Calculated properties

1. TlB6 in Pm-3m: DFT (r2SCAN) shear modulus μ 71 GPa, Young's modulus 181 GPa
2. CdNiTeO6 in P-31c: r2SCAN+U theoretical E_g 1.9 eV
3. Tl2HgSiTe4 in I-42m: r2SCAN+rVV10 shear modulus μ 12.8 GPa, Young's modulus 33.3 GPa
4. Lu4Ir7Ge4B2 in I4/mmm: DFT (PBE) atomic volume 16 Å^3/atom
5. CsCl-type rhodium aluminide: DFT (r2SCAN) density 8.17 g/cm^3, cohesive energy 5.68 eV/atom, N(E_F) 0.217 per eV per atom; vs experiment: density = 8.1 g/cm³ (X-ray)
6. Mg2TeO5 in C2/c: DFT (r2SCAN) density 4.80 g/cm^3, energy relative to competing phases 10 meV/atom, cohesive energy 4.60 eV/atom
7. Fe5Ti3O12 in P1: r2SCAN+U largest local moment 3.89 μ_B, magnetization 0.67 T, min(E_non-FM) − E_FM -57 meV per magnetic atom
8. NaLuO2 in Fd-3m: r2SCAN+rVV10 density 7.44 g/cm^3, energy relative to competing phases 6 meV/atom, cohesive energy 5.96 eV/atom